Simulation summary

- antimony substituted for germanium or silicon at the interface of Si0.75Ge0.25 grown on Si(001), 1.69×10¹⁴ cm⁻²: r2SCAN meta-GGA (remark: the alloy is an ordered stand-in) energy relative to the main interface site (in place of Si, in the interior of Si) 0.02 eV, energy relative to the main interface site (in place of Si, in the sixth atomic layer of Si) 0.02 eV, energy relative to the main interface site (in place of Si, in the third atomic layer of Si) 0.01 eV, energy relative to the main interface site (in place of Si, in the second atomic layer of Si) 0.01 eV, energy relative to the main interface site (in place of Si, in the first atomic layer of Si) 0.04 eV, energy relative to the main interface site (in place of Si, in the second atomic layer of Si0.75Ge0.25) 0.04 eV